DFT results

| Formula | Case | Theory | Remark | Result |
|---|---|---|---|---|
| the reaction Rh(EtCp)(cod)* + H* → Rh(cod)* + EtCpH* on Rh(111) | EtCpH: 1-ethylcyclopentadiene, cod: 1,5-cyclooctadiene | harmonic transition-state theory on RPBE//rev-vdW-DF2 | only an estimate, as no saddle converged; further bonds break past the saddle | log10 of the site-normalized forward rate constant in s⁻¹ at unit coverages, 200 °C 4.6; log10 of the site-normalized forward rate constant in s⁻¹ at unit coverages, 300 °C 5.9; log10 of the site-normalized forward rate constant in s⁻¹ at unit coverages, 400 °C 6.9; log10(k_rev/s⁻¹) at 300 °C, per site at unit coverages -0.5 |
| CH2C* dissociation to CHC* + H* on Si-terminated IrSi(011) (cell axes ordered b < a < c) | - | harmonic transition-state theory on r2SCAN+rVV10//rev-vdW-DF2 | the same calculation in rev-vdW-DF2 missed its lab check on barriers | log10(k1/s⁻¹), forward step, T = 200 °C 1.6; log10(k1/s⁻¹), forward step, T = 300 °C 3.6; log10(k1/s⁻¹), forward step, T = 400 °C 5.1; log10(k_rev/s⁻¹) at 300 °C, per site at unit coverages 2.7 |
| the reaction Mo(C6H6)* → Mo(cyclo[CCHCHCHCHCH])* + H* on Mo(321) | - | harmonic transition-state theory on RPBE//rev-vdW-DF2 | the barrier may be far too high, as the path may not begin at the reactant's lowest pose | log10(k1/s⁻¹), forward step, T = 200 °C 7.5; log10(k1/s⁻¹), forward step, T = 300 °C 8.6; log10(k1/s⁻¹), forward step, T = 400 °C 9.4; log10(k_rev/s⁻¹) at 300 °C, per site at unit coverages 4.4 |
| HfSi(210) surface reaction SiCl4* → SiCl3* + Cl* (Si-terminated slab, cell edges b < c < a) | - | harmonic transition-state theory on RPBE//rev-vdW-DF2 | the saddle is mainly another motion than the bond's breaking; the reactant is unbound in this method, so this means little | log10(k1/s⁻¹), forward step, T = 200 °C 7.7; log10(k1/s⁻¹), forward step, T = 300 °C 8.6; log10(k1/s⁻¹), forward step, T = 400 °C 9.1 |
| the reaction CH3CH2CH2* → CH3CH2CH* + H* on Al-terminated Al3Ta(110) | - | harmonic transition-state theory on r2SCAN+rVV10//rev-vdW-DF2 | the same calculation in rev-vdW-DF2 missed its lab check on barriers | log10(k1/s⁻¹), forward step, T = 200 °C -2.0; log10(k1/s⁻¹), forward step, T = 300 °C 0.6; log10(k1/s⁻¹), forward step, T = 400 °C 2.4; log10(k_rev/s⁻¹) at 300 °C, per site at unit coverages 5.4 |
| *HCN → *CN + *H over Co(0001) | - | harmonic transition-state theory on r2SCAN+rVV10//rev-vdW-DF2 | the same calculation in rev-vdW-DF2 missed its lab check on barriers | log10(k1/s⁻¹), forward step, T = 200 °C 3.9; log10(k1/s⁻¹), forward step, T = 300 °C 5.7; log10(k1/s⁻¹), forward step, T = 400 °C 6.9; log10(k_rev/s⁻¹) at 300 °C, per site at unit coverages 4.4; log10 of the reactive sticking coefficient at 300 °C 0.0 |
| the reaction cyclo[CCH(O)CH2CH2CCHCH2CH2]* + O* → cyclo[CCH(O)CH2CH2CCHCH2CH]* + OH* on Ir(111) | - | harmonic transition-state theory on r2SCAN+rVV10//rev-vdW-DF2 | the same calculation in rev-vdW-DF2 missed its lab check on barriers | log10 of the site-normalized forward rate constant in s⁻¹ at unit coverages, 200 °C 3.3; log10 of the site-normalized forward rate constant in s⁻¹ at unit coverages, 300 °C 5.0; log10 of the site-normalized forward rate constant in s⁻¹ at unit coverages, 400 °C 6.3; log10(k_rev/s⁻¹) at 300 °C, per site at unit coverages 1.8 |
| the reaction H2* → 2 H* on Si-terminated NiSi2(111) | - | harmonic transition-state theory on RPBE//rev-vdW-DF2 | - | log10(k1/s⁻¹), forward step, T = 200 °C 0.6; log10(k1/s⁻¹), forward step, T = 300 °C 2.1; log10(k1/s⁻¹), forward step, T = 400 °C 3.1; log10(k_rev/s⁻¹) at 300 °C, per site at unit coverages 1.9; log10 of the reactive sticking coefficient at 300 °C -9.7 |
| the reaction CH3CHCHC* → CH3CCHC* + H* on Al-terminated θ-CuAl2(001) | - | harmonic transition-state theory on r2SCAN+rVV10//rev-vdW-DF2 | the same calculation in rev-vdW-DF2 missed its lab check on barriers | log10(k1/s⁻¹), forward step, T = 200 °C 0.6; log10(k1/s⁻¹), forward step, T = 300 °C 2.9; log10(k1/s⁻¹), forward step, T = 400 °C 4.4 |
| the reaction Ni(tmeda)Cl2* + AlH3* → Ni(tmeda)Cl* + AlH3Cl* on Al/Ni-terminated NiAl(110) | tmeda: tetramethylethylenediamine | harmonic transition-state theory on RPBE//rev-vdW-DF2 | the saddle has no imaginary mode on a rigid slab; further bonds break past the saddle | log10 of the site-normalized forward rate constant in s⁻¹ at unit coverages, 200 °C 10.6; log10 of the site-normalized forward rate constant in s⁻¹ at unit coverages, 300 °C 11.0; log10 of the site-normalized forward rate constant in s⁻¹ at unit coverages, 400 °C 11.3; log10(k_rev/s⁻¹) at 300 °C, per site at unit coverages -0.4 |
| the reaction CH3C(CH2)OH* → CH3C(CH)OH* + H* on Cu(111) | - | harmonic transition-state theory on rev-vdW-DF2 | this method missed its lab check on barriers | log10(k1/s⁻¹), forward step, T = 200 °C 0.7; log10(k1/s⁻¹), forward step, T = 300 °C 2.8; log10(k1/s⁻¹), forward step, T = 400 °C 4.3; log10(k_rev/s⁻¹) at 300 °C, per site at unit coverages 6.2; log10 of the reactive sticking coefficient at 300 °C -8.5 |
| Si(CH3)2(OH)* → Si(CH3)(OH)* + CH3* on Ru(0001) | - | harmonic transition-state theory on RPBE//rev-vdW-DF2 | - | log10(k1/s⁻¹), forward step, T = 200 °C 9.2; log10(k1/s⁻¹), forward step, T = 300 °C 9.8; log10(k1/s⁻¹), forward step, T = 400 °C 10.2; log10(k_rev/s⁻¹) at 300 °C, per site at unit coverages 6.8 |